Simulation summary

DFT-r2SCAN predicts that La2AgZn3Ge4 (P-4m2) has an unscreened Drude ħω_p of 4.42 eV, a minimum unscreened ħω_p over polarizations of 1.59 eV, a first (lowest) plasmon energy of 13.90 eV, an opaque-surface solar absorptance α_sol of 40 %, a daylight transmission at 10 nm thickness of 18 % and a spectral width of the indefinite-permittivity range of 0.23 eV.
DFT-r2SCAN predicts that orthorhombic Al₃ZnSr₂ (Pmm2) has a Bader volume averaged over Sr sites of 20.4 Å³, a Bader volume averaged over Zn sites of 29.7 Å³ and a Bader volume averaged over Al sites of 29.2 Å³.
DFT-r2SCAN predicts that tetragonal Zn₂ZrY₃ (P4/mmm) has a Zn quadrupolar coupling magnitude of 2.78 MHz and a highest ν_NQR(Zn) of 0.835 MHz.
DFT-HSE06 gives monoclinic TiLaO₃Br (C2/m) a calculated smallest direct gap of 4.56 eV and a calculated Eg^SOC of 4.48 eV.
DFT-r2SCAN predicts that monoclinic Ru₃Sc₂Si₄ (C2/c) has a nearest-neighbour Ru–Si distance of 2.36 Å and a nearest-neighbour Sc–Si distance of 2.71 Å.
DFT-r2SCAN predicts that NaGdMo2O8 (I-4) has an average volume per atom of 13 Å³/atom.
r2SCAN with spin–orbit coupling predicts that monoclinic C₅H₄AgF₃N₂O₃S (C2/c) has a magnitude of the valence-band spin splitting of 0.00 meV, a valence-band spin-splitting coefficient α of 0.00 eV Å, a conduction-band spin splitting Δc of 0.00 meV and a CB spin-splitting coefficient α of 0.00 eV Å.
DFT-r2SCAN predicts that rhombohedral PdIrNi₂ (R3̄m) has a D(EF) with spin-orbit interaction of 0.78 per eV per atom.
DFT-r2SCAN gives monoclinic ZnCuCoZr₂ (P2₁/m) a C11 of 139 GPa, a C12 of 109 GPa, a C13 of 81.4 GPa, a C22 of 174 GPa, a C23 of 87.0 GPa and a C33 of 196 GPa.
DFT-r2SCAN gives tetragonal Pd₄Li₃Sb (I4/mmm) a plasma frequency of 5.19 eV, a root mean square (RMS) electron velocity on the Fermi surface of 7.41 ×10⁵ m/s, a ρ0λ product of 14.5 ×10⁻¹⁶ Ω m², a minimum plasma frequency of 4.93 eV, a Drude plasma energy (maximum over directions) of 5.32 eV and a ρλ product along the best axis of 13.1 ×10⁻¹⁶ Ω m².
r2SCAN+U+rVV10 gives NaMn5Cl12 (C2/m) an electron effective mass along a of 2.6 m_0 and an electron mass parallel to the b-axis of 6.5 m_0.
r2SCAN+rVV10 gives monoclinic VPS₄ (C2/m) a Bader volume averaged over V sites of 9.8 Å³, a Bader volume averaged over P sites of 10.4 Å³ and a Bader volume averaged over S sites of 25.8 Å³.